LDA run on LiBiO3 (#167) finished: Voigt–Reuss–Hill shear modulus = 60.59 GPa, Young's modulus E in the Hill approximation = 155.1 GPa, second-order elastic constant C11 = 206.9 GPa, second-order elastic constant C12 = 84.32 GPa, second-order elastic constant C13 = 81.89 GPa
MACE-MPA-0 (machine-learned potential) run on MnMgOS (Cm) finished: Voigt–Reuss–Hill shear modulus = 20.75 GPa, Young's modulus E in the Hill approximation = 57.69 GPa, largest normal-mode wavenumber at the simulation cell's Brillouin-zone center = 495.4 cm-1, ν_H = 0.390, polycrystalline longitudinal elastic wave velocity v_l = 6.009 km/s, polycrystalline transverse sound velocity = 2.549 km/s